Computed values

| Crystal | System | Theory | Remark | Result |
|---|---|---|---|---|
| symmetrically dimerized bare diamond(100)(2×1) surface | O atom (in C5H7O2; bonded to C, and to C of the surface) of reacted acetylacetone (enol) (split into C5H7O2 (on C) and H (on C)), adsorbed at an areal density of 0.99/nm² | HSE06 ΔSCF on r2SCAN+rVV10 geometries | other products may be lower | core-level O 1s binding energy (from the vacuum level of the adsorbate-free surface, calibrated to one measured line) 537.92 eV |
| amorphous InGaZnO_x (In/Ga/Zn molar ratio 1/4/1) | O atom (bonded to 2 Ga and 1 Zn at 1.81 to 1.96 Å), undefected host, quenched structure no. 3 | r2SCAN with semicore states | such values missed their lab check; a learned potential made the glass | quadrupole coupling C_Q of ¹⁷O 4.97 MHz |
| second saddle point along the path for aqueous-phase Si–N cleavage by HF₂⁻ in a Si(OH)₃–NHSiH₃ cluster representing silicon nitride | no further explicit waters, etchant at 1 mol/L, associative path; at this point: H transfer | B3LYP-D4/C-PCM | - | Si-N distance (bond to the leaving group) 1.847 Å; magnitude of the imaginary frequency 95 cm-1 |
| Al adatom on freestanding monolayer buckled arsenene | - | HSE06 | such sites, shapes and spins missed their lab check | height of the Al atom above the sheet's outer atomic plane (charge 0) 0.50 Å; Bader charge of the Al atom (charge 0) 1.88 e; net spin moment (charge -1) 0.0 μB; distance from the Al atom to its nearest neighbour, As (charge -1) 2.38 Å; Bader charge of the Al atom (charge -1) 1.85 e |